DFT results

Mo4GaAlC2 (P-6m2) by r²SCAN => formation energy per atom -0.15 eV/atom